Crystal	Symmetry	System	Method	Remark	Result
α-cristobalite SiO2(101) slab bearing 4.9 single silanols (≡Si-OH) per square nanometer of surface	-	band of the O-H stretch of hydrogen-bonded OH bonded to Si (one mode per cell) at the reacting site before the step Y-O-H* + HfCl4 → Y-O-HfCl3* + HCl (earlier: YCp3 binds at O-H and loses Cp as CpH, then H2O replaces the grafted group's Cp with OH, releasing CpH (twice)), 1.6 nm² surface cell	DFT (PBEsol)	such values missed their lab check in r2SCAN+rVV10; one OH had gained or lost an atom beforehand, which the equation doesn't show	harmonic vibrational wavenumber ν̃ 3264 cm⁻¹
bare Ru(0001) surface	-	band of the skeletal bend at N bonded to two C and two Ru (mixed with the skeletal bend at Ru bonded to N and 9 Ru; the 3rd highest in wavenumber of 3 such; one mode per cell) at the reacting site before the step NMe2* → NMe* + CH3* (earlier: NMe2 is adsorbed alone), 1.0 nm² surface cell	r2SCAN+rVV10	such values missed their lab check in r2SCAN+rVV10	harmonic vibrational wavenumber ν̃ 302 cm⁻¹; vibrational wavenumber in the harmonic approximation with hydrogen exchanged for deuterium 277 cm⁻¹
H-saturated Si(100)-2×1 (two H per dimer, one on each Si)	-	band of the Si-H stretch of SiH bonded to three Si (5 modes per cell) at the reacting site before the step Si-H* + Ir(acac)3 → Si-Ir(acac)2* + Hacac, 1.2 nm² surface cell	DFT (PBEsol)	-	harmonic vibrational frequency (intensity-weighted average) 2096 cm⁻¹
o-hafnium oxide	#29	silicon-oxygen pair (Si_Hf–O_i), charge +2, at a 3-fold site of O, C1 symmetry, local vibrational mode: the highest of 4, an asymmetric O-O-Si stretch	DFT (r2SCAN)	its lab check passed, but had no case like this	ω_harm 949 cm⁻¹; harmonic frequency with the defect's ²⁸Si replaced by ³⁰Si 946 cm⁻¹; harmonic mode frequency ω (¹⁸O/¹⁸O defect instead of ¹⁶O/¹⁶O) 919 cm⁻¹; harmonic wavenumber ν̃ with oxygen-18 substituted for one oxygen-16 atom at a distance of 1.46 Å from the defect's oxygen 933 cm⁻¹
zinc-blende gallium phosphide	-	silicon-vacancy pair (Si_Ga–Va_Ga), charge 0, Cs symmetry, local vibrational mode: the 2nd highest of 4	DFT (r2SCAN)	the ground state's spin is unsure; a nearby empty level may soften the modes too much	ω_harm 443 cm⁻¹; harmonic vibrational frequency (64-site supercell, single k-point) 436 cm⁻¹; harmonic frequency with the defect's ²⁸Si replaced by ³⁰Si 435 cm⁻¹
hydroxylated alpha-Al2O3 (0001) carrying 15.3 × 10¹⁴ bridging OH/cm²	-	band of the Al-O stretch of OH bonded to two Al and Hf (the higher in wavenumber of 2 such; one mode per cell) at the reacting site after the step O-H* + O-HfCl3* → (O)2HfCl2* + HCl (earlier: HfCl4 binds at O-H and loses Cl as HCl), 1.4 nm² surface cell	rev-vdW-DF2	such values missed their lab check in r2SCAN+rVV10; the product may have lower forms; less sure, as it couples to atoms that were held	harmonic vibrational wavenumber ν̃ 678 cm⁻¹
ordered Hf0.5Zr0.5O2	#7	tungsten-hydrogen pair (W_Hf–H_i), polar orthorhombic phase, Hf and Zr in alternate (001) planes, charge 0, C1 symmetry, local vibrational mode: the 2nd highest of 3	PBEsol at r2SCAN's lattice	-	ω_harm 1204 cm⁻¹
diamond (111) slab with every top-layer C capped by a single H	-	band of the antisymmetric Si-C stretch of CH3 bonded to Si (2 modes per cell) at the reacting site after the step C-H* + SiMe3(NMe2) → C-SiMe3* + HNMe2, 0.9 nm² surface cell	DFT (PBEsol)	the product may have lower forms	harmonic vibrational frequency (intensity-weighted average) 644 cm⁻¹
4H-SiC	P63mc	S on C's site next to Si on C's site, 4H polytype, charge 0, C1 symmetry, local vibrational mode: the 3rd highest of 3, in a phonon gap	DFT (r2SCAN)	its lab check passed, but had no case like this	ω_harm 653 cm⁻¹; harmonic frequency with the defect's ²⁸Si replaced by ³⁰Si 645 cm⁻¹
amorphous Si3N4 with 4.3 NH2 and 4.3 NH per nm²	-	band of the Si-N stretch of NH2 bonded to Si (mixed with the motion of the slab's own bonds; 4 modes per cell) at the reacting site before the step N-H* + HfCl4 → N-HfCl3* + HCl, 1.2 nm² cell	rev-vdW-DF2	such values missed their lab check in r2SCAN+rVV10; one small patch, and a learned potential made the glass	harmonic vibrational frequency (intensity-weighted average) 768 cm⁻¹